HSE06 gives Ga-on-Si substitutional defect near the amorphous SiO$_2$/amorphous InGaZnO$_4$ heterointerface (within a-SiO$_2$, 1.0 Å beyond interface 2, first shell of 4 O) (remark: one site in one model; a metastable level; this method missed its lab check; includes rebonding) a Franck–Condon (vertical) transition level from charge 0 to -1, above E$_v$ of a-InGaZnO$_4$ of 2.47 eV, a reorganisation energy released in charge state -1 after vertical charge transition from 0 of 1.83 eV and a ΔQ (0/-1) of 8.8 amu^½ Å.